First-principles data

Q: What does r2SCAN meta-GGA give for Na3MnCr2Se6 (C2/m)?
A: The N(E$_F$) is 0.28 per eV per atom.

Q: What does r2SCAN meta-GGA give for Mo4Cr (I4/m)?
A: The N(E$_F$) is 0.40 per eV per atom.

Task: estimate the r2SCAN meta-GGA result for Y$_3$NS$_2$ (#164).
Answer: N(E$_F$) 0.34 per eV per atom

Task: estimate the r2SCAN meta-GGA result for Sr$_2$MgIrGa$_2$ (#72).
Answer: N(E$_F$) 0.55 per eV per atom

Q: What does r2SCAN meta-GGA give for Sc$_4$C$_2$TeS (#187)?
A: The N(E$_F$) is 0.18 per eV per atom.

Task: estimate the r2SCAN meta-GGA result for Pd7Sb3 (C2/m).
Answer: N(E$_F$) 0.44 per eV per atom

Q: What does r2SCAN meta-GGA give for Rb2Ir3NbO12 (C2)?
A: The N(E$_F$) is 0.23 per eV per atom.

Task: estimate the r2SCAN+rVV10 result for Zn(NH$_3$)$_2$Cl (#15).
Answer: N(E$_F$) 0.036 per eV per atom

Task: estimate the r2SCAN meta-GGA result for Zr4CSe5 (C2/m).
Answer: N(E$_F$) 0.35 per eV per atom

Q: What does r2SCAN meta-GGA give for RuPd$_2$In$_3$ (#123)?
A: The N(E$_F$) is 0.34 per eV per atom.

Q: What does r2SCAN meta-GGA give for Ti$_4$V$_2$In$_5$ (#10)?
A: The N(E$_F$) is 0.35 per eV per atom.

Task: estimate the r2SCAN meta-GGA result for ZrNiPt2 (P4/mmm).
Answer: N(E$_F$) 0.18 per eV per atom